Computed values

formula  method  remark  result
amorphous 54.3SrO·30.1SiO2·11.6Al2O3·4Y2O3  HSE06  a learned potential made the glass  calculated band gap (tail states included) 4.990 eV
amorphous 84.4SiO2·15.6Al2O3  r²SCAN+rVV10  a learned potential made the glass  minimum thermal conductivity at 300 K (Cahill-Pohl model) 1.1 W m-1 K-1; glass-limit thermal conductivity from Cahill's formula for T ≫ Θ_D 1.3 W m-1 K-1; v_L 6.15 km s⁻¹; transverse sound velocity 3.57 km s⁻¹